First-principles data

Q: What does PBEsol give for orthorhombic Ti<sub>3</sub>MoSi<sub>2</sub> (Fmm2)?
A: The N(E) within ~0.2 eV of E<sub>F</sub> is 0.762 states/eV per atom.

Task: estimate the RPA@r²SCAN result for BaSrPdPtH8 (Cm).
Answer: enthalpy of formation -0.47 eV atom⁻¹

Q: What does r2SCAN give for SrYAuSTe2 (Cmcm) (remark: doubtful)?
A: The mean electronic dielectric constant ε<sub>∞</sub> is 8.479 and the orientationally averaged refractive index in the long-wavelength limit is 2.912.

Task: estimate the r²SCAN+SOC result for CsRbHg2Bi2 (P4mm).
Answer: cell volume per atom 39.8 Å^3/atom